Relaxed structures from a DFT study of Sr on Zr's site next to Ta on Zr's site in ZrO2 (P21/c)

They can include metastable forms, forms that only their symmetry keeps from distorting, and reference structures, such as a clean host or a free molecule. Many lattices were held, and may come from another functional. Learned potentials proposed many of the starting structures, and made any amorphous part.

A supercell with the defect (96 O, 1 Sr, 1 Ta and 46 Zr atoms, charge -2, net moment 1 μB), relaxed in HSE06:
144
Lattice="-4.2917 -10.4497 -5.2508 4.2917 -10.4497 5.2508 -11.1685 5.2249 5.2802" pbc="T T T"
Zr -3.367 -10.231 -3.716
O -4.964 -9.123 -2.702
O -4.507 -11.791 -2.453
O -4.505 -6.591 -2.509
O -2.625 -14.777 -1.828
O -7.782 -9.555 -1.829
O -2.608 -9.558 -1.826
O -2.664 -4.409 -1.807
Zr -6.061 -10.673 -1.513
Zr -6.06 -5.448 -1.533
Zr -3.819 -13.281 -1.091
Zr -8.971 -8.06 -1.089
Zr -3.825 -8.072 -1.094
O -2.084 -17.433 -0.82
O -7.262 -12.171 -0.791
O -2.111 -12.155 -0.784
O -12.393 -6.952 -0.784
O -7.252 -6.954 -0.8
O -2.1 -6.976 -0.804
O -5.386 -14.397 -0.116
O -0.247 -14.376 -0.133
O -10.53 -9.186 -0.108
O -5.406 -9.188 -0.103
O -0.2 -9.207 -0.104
O -10.508 -3.958 -0.103
O -5.416 -3.974 -0.107
O -0.221 -3.991 -0.112
O -0.091 -19.47 0.04
O -4.938 -11.719 0.149
O -10.071 -6.496 0.142
O -4.927 -6.506 0.113
O -3.055 -13.947 0.806
O -8.211 -8.722 0.812
O -3.087 -8.733 0.795
O -13.239 -3.559 0.816
O -8.21 -3.483 0.827
O -3.102 -3.54 0.87
Zr -1.311 -18.077 1.1
Zr -6.502 -12.842 1.114
Zr -1.323 -12.821 1.101
Zr -11.649 -7.619 1.115
Zr -6.495 -7.621 1.104
Zr -1.354 -7.619 1.105
Zr -11.622 -2.392 1.135
Zr -6.493 -2.38 1.108
Zr -1.349 -2.409 1.093
Zr -4.242 -15.443 1.537
Zr 0.913 -15.444 1.523
Zr -4.256 -10.233 1.547
Ta 0.87 -10.206 1.525
Zr -9.393 -5.005 1.545
Zr -4.272 -5.022 1.535
Zr 0.913 -5.002 1.517
Zr -4.24 0.227 1.525
Zr -9.406 -10.23 1.553
O -2.538 -16.555 1.822
O -2.566 -11.36 1.846
O -7.688 -11.34 1.844
O -7.668 -6.093 1.809
O -2.544 -6.125 1.841
O -7.687 -0.873 1.839
O -2.53 -0.884 1.826
O -12.813 -6.131 1.876
O -5.805 -14.322 2.518
O -0.669 -14.337 2.494
O -10.965 -9.088 2.526
O -5.829 -9.105 2.519
O -0.861 -9.093 2.479
O -10.949 -3.881 2.545
O -5.819 -3.879 2.515
O -0.661 -3.894 2.513
O -5.815 1.348 2.517
O -0.206 -11.793 2.722
O -5.358 -6.583 2.739
O -5.344 -17.021 2.766
O -5.369 -11.791 2.772
O -10.499 -11.725 2.79
O -10.487 -6.561 2.767
O -0.21 -6.559 2.75
O -10.499 -1.345 2.779
O -5.362 -1.34 2.757
O 1.334 -9.586 3.319
O -3.487 -14.786 3.44
O -8.637 -9.566 3.433
O -8.631 -4.346 3.444
O -8.645 0.903 3.439
O -8.612 -14.789 3.453
O -3.522 -9.582 3.453
O -3.507 -4.359 3.455
Zr -6.917 -15.893 3.746
Zr -6.916 -10.655 3.749
Zr -1.757 -10.654 3.709
Zr -6.917 -5.449 3.735
Zr -1.784 -5.438 3.731
Zr -6.936 -0.212 3.733
Zr -12.074 -10.663 3.762
Zr -12.061 -5.457 3.758
Zr -12.08 -0.229 3.753
Zr 0.426 -8.031 4.146
Zr -9.79 -13.264 4.189
Zr -4.668 -13.271 4.17
Zr 0.478 -13.3 4.177
Zr -9.824 -8.055 4.172
Zr -4.688 -8.056 4.168
Zr -9.822 -2.84 4.183
Zr -4.683 -2.839 4.164
Zr -9.865 2.425 4.166
O -8.07 -7.005 4.394
O 2.168 -12.393 4.507
O -8.095 -12.153 4.487
O -2.957 -12.173 4.466
O -2.957 -6.961 4.457
O -8.114 -1.725 4.461
O -6.243 -3.952 5.124
O -6.239 -9.179 5.152
O -1.108 -9.167 5.152
O -5.775 -6.47 5.334
O -10.939 -11.66 5.399
O -5.77 -11.709 5.397
O -0.634 -11.711 5.375
O -10.926 -6.49 5.38
O -0.651 -6.473 5.387
O -10.939 -1.288 5.405
O -5.788 -1.268 5.391
O -10.844 3.868 5.528
O 1.26 -8.749 6.022
O -3.903 -3.502 6.049
O -9.064 -8.764 6.053
O -3.925 -8.708 6.074
O -9.077 -3.514 6.079
O -9.037 1.688 6.064
Zr -7.374 -7.562 6.368
Zr -2.209 -7.609 6.368
Zr -7.346 -2.382 6.372
Zr -5.126 -10.204 6.807
Zr -5.111 -5.012 6.794
O -8.658 -6.128 6.87
O -8.546 -11.363 7.107
O -3.349 -6.079 7.078
O -8.546 -0.894 7.11
O -6.526 -3.739 7.718
O -6.718 -9.129 7.79
O -6.083 -6.651 7.897
Sr -7.81 -5.35 9.026
